Simulation summary

According to r²SCAN, yttrium uranium oxide (YUO4) in P4/mmm ((001) in-plane biaxial strain of +2.4%, no out-of-plane cell relaxation) has a largest spin moment on one atom of 0.992 μB, an energy relative to the unstrained cell of 23.42 meV/atom and a mean in-plane stress, positive in tension of 11.76 GPa. At the r²SCAN level, CoNi5Cu4 in P4/mmm (-2.4% uniaxial strain along [100]) shows a largest spin moment on one atom of 1.933 μB. According to optPBE-vdW, manganese pyroarsenate (Mn2As2O7) in C2/m (spins antiparallel between neighbouring (100) planes) has a largest spin moment on one atom of 4.462 μB. At the HSEsol level, UAuSb2 in P4/nmm (+3% biaxial strain in the (001) plane, other dimensions held) (remark: doubtful: the result may have an error that comes from the set-up or the analysis) shows a largest spin moment on one atom of 2.315 μB.